Q: What does ωB97M-V/SMD//B3LYP-D4 give for aqueous-phase Ge–H bond breaking induced by OH⁻ in the GeH(SiH3)F–H cluster representing SiGe (3 extra explicit H2O, [etchant] = 1 M, associative pathway) (remark: this method missed its lab check; no saddle was found, so a constrained structure stands in for it; in ωB97M-V/SMD it lies below a neighboring minimum, so is no barrier from that side)?
A: The relative free energy of TS2 at 25 °C (Ge-H cleavage, separated reactants taken as zero) is 85.1 kJ mol⁻¹.

Task: estimate the ωB97M-V/C-PCM//B3LYP-D4 result for the aqueous oxidation of the Si-H bond of Si(SiH3)3-H (a cluster model of silicon) by H2O2 with NH3 (extra explicit H2O: 3, etchant: 1 M and preassociated, oxidation: multistep) (remark: this method missed its lab check; probably too high, as this functional overestimates saddles with a long O-O bond).
Answer: G(TS2) − G(separated reactants) at 25 °C (TS2: H–O formation, Si–H and O–O cleavage) 129.8 kJ mol⁻¹

Task: estimate the ωB97M-V/C-PCM//B3LYP-D4 result for the aqueous cleavage of the Si-C bond of Si(OH)3-CH2OH (a cluster model of a low-k film, as made or after a plasma) by acid hydrolysis with H3O⁺ (dissociative route in 1 M etchant with 3 extra explicit solvent waters) (remark: this method missed its lab check; no saddle was found, so a constrained structure stands in for it; probably too high, as the hydronium must stay beside the bond).
Answer: ΔG_TS2 (Si-O bond forming + H transfer, T = 25 °C, relative to the free reactants) 125.3 kJ mol⁻¹

Task: estimate the PBE0-D3(BJ)/SMD//B3LYP-D4 result for HCl-mediated Ge–O bond scission in the GeO2 model cluster GeCl(OH)2-OGeH3 in water (microsolvated by 3 additional H2O, c(preassociated etchant) = 1 mol/L, associative path) (remark: this method missed its lab check; in ωB97M-V/SMD it lies below a neighboring minimum, so is no barrier from that side).
Answer: Gibbs free energy of the second transition state (H transfer) relative to the separated reactants at 25 °C 21.1 kJ mol⁻¹

Q: What does ωB97M-V/SMD//B3LYP-D4 give for the splitting of Ge(OH)3-OGe(OH)3 (model cluster for GeO2) at its Ge–O bond by aqueous HF with two etchant molecules taking part (microsolvated by 3 additional H2O, c(preassociated etchant) = 1 mol/L, associative path) (remark: this method missed its lab check; in ωB97M-V/SMD it lies below a neighboring minimum, so is no barrier from that side)?
A: The Gibbs free energy of the second transition state (H transfer) relative to the separated reactants at 25 °C is 15.6 kJ mol⁻¹.

Task: estimate the PBE0-D3(BJ)/SMD//B3LYP-D4 result for Sn–O bond cleavage in Sn(OH)3-OSn(OH)2CH3 (tin-oxo photoresist cluster model) by H3PO4 in aqueous solution (extra explicit waters: 3, etchant: 1 M, path: new group binds to the metal first) (remark: this method missed its lab check; no saddle was found, so a constrained structure stands in for it; in ωB97M-V/SMD it lies below a neighboring minimum, so is no barrier from that side; includes the metal's uptake of water; the metal may hold too few waters; forms with a further bridge, which can be much lower, were left out).
Answer: relative free energy of TS2 at 25 °C (Sn-O cleavage, separated reactants taken as zero) -34.5 kJ mol⁻¹

Task: estimate the ωB97M-V/SMD//B3LYP-D4 result for the aqueous cleavage of the Ge-Ge bond of Ge(GeH3)2(OH)-GeH3 (a cluster model of germanium) by water (3 further explicit waters, in pure water, direct path with no adduct) (remark: this method missed its lab check; in ωB97M-V/SMD it lies below a neighboring minimum, so is no barrier from that side).
Answer: Gibbs free energy of the second transition state (H transfer) relative to the separated reactants at 25 °C 122.7 kJ mol⁻¹

Q: What does ωB97M-V/C-PCM//B3LYP-D4 give for OH⁻-induced rupture of the Si–Si bond in the model SiGeSn cluster Si(SiH3)(SnH3)(OH)-SiH3 in water (3 extra explicit H2O, [etchant] = 1 M, associative pathway) (remark: this method missed its lab check; in ωB97M-V/SMD it lies below a neighboring minimum, so is no barrier from that side)?
A: The ΔG_TS2 (Si-Si breaking, T = 25 °C, relative to the free reactants) is 7.4 kJ mol⁻¹.

Task: estimate the ωB97M-V/C-PCM//B3LYP-D4 result for the aqueous cleavage of the Si-N bond of Si(CH3)2(NH2)-NHSiH3 (a cluster model of SiCN) by HF2⁻ (3 further explicit waters, etchant at 1 mol/L, associative path) (remark: this method missed its lab check; in ωB97M-V/SMD it lies below a neighboring minimum, so is no barrier from that side).
Answer: Gibbs energy ΔG at 25 °C of transition state 2 (2 hydrogen transfers) referenced to infinitely separated reactants 73.1 kJ mol⁻¹ and ΔG(TS3, Si–N cleavage + H transfer) vs. separated reactants at 25 °C 68.8 kJ mol⁻¹

Task: estimate the PBE0-D3(BJ)/SMD//B3LYP-D4 result for HF-mediated Si–O bond scission in the SiO2 model cluster Si(OH)3-OSiH3 in water (4 extra explicit H2O, [etchant] = 1 M, associative pathway) (remark: this method missed its lab check; in ωB97M-V/SMD it lies below a neighboring minimum, so is no barrier from that side).
Answer: Gibbs free energy of the second transition state (H transfer) relative to the separated reactants at 25 °C 43.5 kJ mol⁻¹ and Gibbs free energy of TS3 (Si-O bond cleavage) relative to the separated reactants at 25 °C 45.9 kJ mol⁻¹

Task: estimate the ωB97M-V/C-PCM//B3LYP-D4 result for Si-N bond breaking by H2O (aqueous, Si3N4 cluster model Si(NH2)3-N(SiH3)2) (associative pathway in pure water, 3 extra explicit H2O) (remark: this method missed its lab check; in ωB97M-V/SMD it lies below a neighboring minimum, so is no barrier from that side).
Answer: Gibbs free energy of the second transition state (H transfer) relative to the separated reactants at 25 °C 60.5 kJ mol⁻¹

Q: What does LC-ωPBE-D3(BJ)/SMD//B3LYP-D4 give for aqueous-phase silicon–oxygen bond cleavage by HF in hydrogen silsesquioxane modeled as the SiH2(OH)–OSiH3 cluster (3 extra explicit H2O, [etchant] = 1 M, associative pathway) (remark: this method missed its lab check; in ωB97M-V/SMD it lies below a neighboring minimum, so is no barrier from that side)?
A: The Gibbs free energy of the second transition state (H transfer) relative to the separated reactants at 25 °C is 33.3 kJ mol⁻¹ and the Gibbs free energy of TS3 (Si-O bond cleavage) relative to the separated reactants at 25 °C is 34.0 kJ mol⁻¹.

Task: estimate the ωB97M-V/SMD//B3LYP-D4 result for hydrolysis of the Ga–P bond in the GaP cluster model Ga(OH)2(H2O)-PH2 by H2O in aqueous solution (no further explicit waters, etchant at 1 mol/L, hydrolysis) (remark: this method missed its lab check; in ωB97M-V/SMD it lies below a neighboring minimum, so is no barrier from that side; includes the metal's uptake of water; the metal may hold too few waters).
Answer: relative free energy of TS2 at 25 °C (Ga-P cleavage, separated reactants taken as zero) 12.2 kJ mol⁻¹

Q: What does PBE0-D3(BJ)/SMD//B3LYP-D4 give for the aqueous cleavage of the Sn-O bond of Sn(CH3)(OH)2-OSn(OH)2CH3 (a cluster model of a tin-oxo resist) by two HF (via initial addition of the incoming ligand to the metal, 1 M etchant as a preformed complex, 3 added explicit waters) (remark: this method missed its lab check; in ωB97M-V/SMD it lies below a neighboring minimum, so is no barrier from that side; includes the metal's uptake of water; the metal may hold too few waters; forms with a further bridge, which can be much lower, were left out)?
A: The Gibbs energy ΔG at 25 °C of transition state 2 (2 hydrogen transfers) referenced to infinitely separated reactants is -28.9 kJ mol⁻¹.

Q: What does PBE0-D3(BJ)/SMD//B3LYP-D4 give for the Ge-O bond-breaking step for Ge (cluster model GeH(GeH3)2-OH) reacting with HF in water (3 extra explicit H2O, [etchant] = 1 M, associative pathway) (remark: this method missed its lab check; no saddle was found, so a constrained structure stands in for it; in ωB97M-V/SMD it lies below a neighboring minimum, so is no barrier from that side)?
A: The relative free energy of TS2 at 25 °C (Ge-O cleavage, separated reactants taken as zero) is 16.8 kJ mol⁻¹.

Q: What does ωB97M-V/C-PCM//B3LYP-D4 give for Si–O scission (cluster: Si(CH3)(OH)2-OH, model for: low-k OSG, etchant: HF, solvent: water) (3 extra explicit H2O, [etchant] = 1 M, associative pathway) (remark: this method missed its lab check; in ωB97M-V/SMD it lies below a neighboring minimum, so is no barrier from that side)?
A: The Gibbs energy ΔG at 25 °C of transition state 2 (2 hydrogen transfers) referenced to infinitely separated reactants is 68.3 kJ mol⁻¹ and the Gibbs free energy of TS3 (Si-O bond cleavage) relative to the separated reactants at 25 °C is 24.4 kJ mol⁻¹.

Q: What does ωB97M-V/SMD//B3LYP-D4 give for the oxidation of In(OH)2(H2O)-PH2 (cluster representation of InP) at its In–P bond by the aqueous H2O2/H3O⁺ system (extra explicit H2O: 3, etchant: 1 M and preassociated, oxidation: multistep) (remark: this method missed its lab check; no saddle was found, so a constrained structure stands in for it; includes the metal's uptake of water; the metal may hold too few waters)?
A: The Gibbs free energy change ΔG on going from the separated reactants to the second TS (In–O bond formation) at 25 °C is -330.8 kJ mol⁻¹.

Task: estimate the LC-ωPBE-D3(BJ)/SMD//B3LYP-D4 result for the aqueous cleavage of the P-O bond of PO(OH)2-OPO(OH)2 (a cluster model of phosphosilicate glass) by HF with H3O⁺ (3 further explicit waters, etchant at 1 mol/L, its parts already together, associative path) (remark: this method missed its lab check; in ωB97M-V/SMD it lies below a neighboring minimum, so is no barrier from that side).
Answer: Gibbs free energy of the second transition state (H transfer) relative to the separated reactants at 25 °C 38.6 kJ mol⁻¹

Task: estimate the LC-ωPBE-D3(BJ)/SMD//B3LYP-D4 result for the breaking of the Si-O bond of Si(OH)2F-OH with H3PO4 as the aqueous etchant (3 extra explicit H2O, [etchant] = 1 M, associative pathway) (remark: this method missed its lab check; in ωB97M-V/SMD it lies below a neighboring minimum, so is no barrier from that side).
Answer: Gibbs free energy of the second transition state (H transfer) relative to the separated reactants at 25 °C 26.8 kJ mol⁻¹

Q: What does LC-ωPBE-D3(BJ)/SMD//B3LYP-D4 give for the aqueous cleavage of the Si-N bond of Si(NH2)2(OH)-NHSiH3 (a cluster model of silicon nitride) by water (helped by acetic acid) (3 further explicit waters, etchant at 1 mol/L, associative path) (remark: this method missed its lab check; in ωB97M-V/SMD it lies below a neighboring minimum, so is no barrier from that side)?
A: The Gibbs free energy of the second transition state (H transfer) relative to the separated reactants at 25 °C is -2.9 kJ mol⁻¹ and the ΔG (separated reactants → TS5, H transfer, T = 25 °C) is -23.0 kJ mol⁻¹.

Task: estimate the LC-ωPBE-D3(BJ)/SMD//B3LYP-D4 result for the aqueous cleavage of the Sb-O bond of Sb(OH)2-OSb(OH)2 (a cluster model of the native oxide of a III-V compound of Sb) by HF with H3O⁺ (microsolvated by 3 additional H2O, c(preassociated etchant) = 1 mol/L, associative path) (remark: this method missed its lab check; in ωB97M-V/SMD it lies below a neighboring minimum, so is no barrier from that side).
Answer: Gibbs free energy of the second transition state (H transfer) relative to the separated reactants at 25 °C -10.8 kJ mol⁻¹

Q: What does r²SCAN-D4/SMD//B3LYP-D4 give for the aqueous cleavage of the Al-Sb bond of Al(OH)2(H2O)-SbH2 (a cluster model of AlSb) by acid hydrolysis with H3O⁺ (3 further explicit waters, etchant at 1 mol/L, hydrolysis) (remark: this method missed its lab check; in ωB97M-V/SMD it lies below a neighboring minimum, so is no barrier from that side; includes the metal's uptake of water; the metal may hold too few waters)?
A: The Gibbs free energy of the second transition state (H transfer) relative to the separated reactants at 25 °C is -10.9 kJ mol⁻¹.

Q: What does LC-ωPBE-D3(BJ)/SMD//B3LYP-D4 give for the aqueous cleavage of the Ge-Si bond of Ge(SiH3)(OH)2-SiH3 (a cluster model of SiGe) by two HF (3 further explicit waters, etchant at 1 mol/L, its parts already together, direct path with no adduct) (remark: this method missed its lab check; in ωB97M-V/SMD it lies below a neighboring minimum, so is no barrier from that side)?
A: The Gibbs energy ΔG at 25 °C of transition state 2 (2 hydrogen transfers) referenced to infinitely separated reactants is 151.6 kJ mol⁻¹.

Task: estimate the PBE0-D3(BJ)/SMD//B3LYP-D4 result for the aqueous cleavage of the Si-N bond of Si(NH2)F2-N(SiH3)2 (a cluster model of silicon nitride) by H3PO4 (3 further explicit waters, etchant at 1 mol/L, associative path) (remark: this method missed its lab check; in ωB97M-V/SMD it lies below a neighboring minimum, so is no barrier from that side).
Answer: Gibbs energy ΔG at 25 °C of transition state 2 (2 hydrogen transfers) referenced to infinitely separated reactants 17.7 kJ mol⁻¹

Task: estimate the ωB97M-V/SMD//B3LYP-D4 result for the aqueous cleavage of the Si-N bond of Si(OH)3-NHSiF3 (a cluster model of silicon nitride) by HF with H3O⁺ (3 further explicit waters, etchant at 1 mol/L, its parts already together, associative path) (remark: this method missed its lab check; in ωB97M-V/SMD it lies below a neighboring minimum, so is no barrier from that side).
Answer: Gibbs free energy of the second transition state (H transfer) relative to the separated reactants at 25 °C 30.8 kJ mol⁻¹

Task: estimate the DLPNO-CCSD(T)/CBS//B3LYP-D4 plus ωB97M-V/SMD solvation result for the aqueous cleavage of the Si-H bond of Si(OSiH3)3-H (a cluster model of silicon's native oxide) by HF2⁻ (3 further explicit waters, etchant at 1 mol/L, associative path) (remark: this method missed its lab check; in ωB97M-V/SMD it lies below a neighboring minimum, so is no barrier from that side).
Answer: relative free energy of TS2 at 25 °C (Si-O cleavage, separated reactants taken as zero) 74.3 kJ mol⁻¹

Q: What does PBE0-D3(BJ)/SMD//B3LYP-D4 give for the aqueous cleavage of the Si-O bond of SiF3-OSO2OH (a cluster model of SiO2 in sulfuric acid) by acid hydrolysis with H3O⁺ (3 extra explicit H2O, [etchant] = 1 M, associative pathway) (remark: this method missed its lab check; no saddle was found, so a constrained structure stands in for it; probably too high, as the hydronium must stay beside the bond)?
A: The Gibbs free energy change ΔG on going from the separated reactants to the second TS (Si–O bond formation) at 25 °C is 19.9 kJ mol⁻¹.

Q: What does LC-ωPBE-D3(BJ)/SMD//B3LYP-D4 give for H3O⁺-promoted acid hydrolysis of the Si–N bond at the Si(OH)2-NH unit of the silicon nitride model ring Si(OH)2NH(SiH2NH) in water (3 extra explicit H2O, [etchant] = 1 M, associative pathway) (remark: this method missed its lab check; in ωB97M-V/SMD it lies below a neighboring minimum, so is no barrier from that side)?
A: The free-energy change from the separated reactants to the second transition state (Si–N bond scission accompanied by hydrogen transfer) at 25 °C is -29.5 kJ mol⁻¹.

Q: What does r²SCAN-D4/SMD//B3LYP-D4 give for the aqueous cleavage of the Si-N bond of SiCl(OH)2-NHSiH3 (a cluster model of nitride with leftover Cl) by water (associative pathway in pure water, 3 extra explicit H2O) (remark: this method missed its lab check; in ωB97M-V/SMD it lies below a neighboring minimum, so is no barrier from that side)?
A: The Gibbs free energy of the second transition state (H transfer) relative to the separated reactants at 25 °C is 39.7 kJ mol⁻¹ and the TS3 free energy referenced to the free reactants (H transfer, 25 °C) is 42.2 kJ mol⁻¹.

Q: What does r²SCAN-D4/SMD//B3LYP-D4 give for hydrolysis of Si(OH)3–OSi(OH)3 (a cluster mimicking SiO2) at the Si–O bond promoted by H3PO4(aq) (3 extra explicit H2O, [etchant] = 1 M, associative pathway) (remark: this method missed its lab check; in ωB97M-V/SMD it lies below a neighboring minimum, so is no barrier from that side)?
A: The Gibbs free energy of the second transition state (H transfer) relative to the separated reactants at 25 °C is 68.5 kJ mol⁻¹.

Task: estimate the ωB97M-V/SMD//B3LYP-D4 result for the breaking of the germanium-germanium bond in GeH(GeH3)2-GeH3 (a molecular model of germanium) by liquid water (+3 explicit H2O, pure H2O, direct, no adduct) (remark: this method missed its lab check; in ωB97M-V/SMD it lies below a neighboring minimum, so is no barrier from that side).
Answer: Gibbs free energy of the second transition state (H transfer) relative to the separated reactants at 25 °C 159.2 kJ mol⁻¹ and TS3 free energy referenced to the free reactants (H transfer, 25 °C) 153.4 kJ mol⁻¹

Task: estimate the r²SCAN-D4/SMD//B3LYP-D4 result for F⁻-induced Si–O bond scission of SiH3-OH in water (3 extra explicit H2O, [etchant] = 1 M, associative pathway) (remark: this method missed its lab check; no saddle was found, so a constrained structure stands in for it).
Answer: free-energy change from the separated reactants to the second transition state (Si–O bond scission accompanied by hydrogen transfer) at 25 °C 77.3 kJ mol⁻¹